How well do first-principles methods describe Sc2CCl2 (R-3m)?

Lattice constant a: calculated: r2SCAN+D3(BJ) 3.424 Å | lab: 3.435 Å (3R)
Lattice constant c: calculated: r2SCAN+D3(BJ) 26.48 Å | lab: 26.604 Å (3R)